First-principles data

hybrid DFT (HSE06) predicts that a vanadium substitutional on Ti in anatase TiO$_{2}$ [I4$_{1}$/amd, #141] (charge +2, spin 1/2, about C1 symmetry, nucleus: V with 6 O at 1.69 to 2.09 Å, part of the defect, 2.09 Å from the atom with the most spin) (remark: transition-metal guests' couplings missed their lab check; a lower, rearranged state exists) has a ⁵¹V isotropic HFCC of -15.6 MHz and a b(⁵¹V) (A$_{∥}$ = a + 2b) of 1.61 MHz.

PBEsol on HSE06 geometries gives a complex of a vanadium substitutional on Si and a Si vacancy in 4H-SiC (4H polytype, charge -2, spin 1/2, on the hexagonal site of Si and the quasi-cubic site of Si, about C1 symmetry, nucleus: V with 4 C at 1.77 to 2.08 Å, part of the defect, 4.38 Å from the atom with the most spin) (remark: transition-metal guests' couplings missed their lab check; the ground state is unsure; the orbital term is left out, and may be large) a ⁵¹V isotropic HFCC of 0.39 MHz and a b(⁵¹V) (A$_{∥}$ = a + 2b) of 1.37 MHz.

hybrid DFT (HSE06) predicts that a complex of Au on a lattice site and an interstitial vanadium atom in c-Si (charge +1, spin 1/2, about C2v symmetry, nucleus: V with 9 Si at 2.43 to 2.77 Å and 1 Au at 2.75 Å, part of the defect and with the most spin) (remark: transition-metal guests' couplings missed their lab check; the ground state is unsure; may be spin-contaminated; the orbital term is left out, and may be large) has a ⁵¹V isotropic HFCC of -170 MHz and a b(⁵¹V) (A$_{∥}$ = a + 2b) of 18.6 MHz.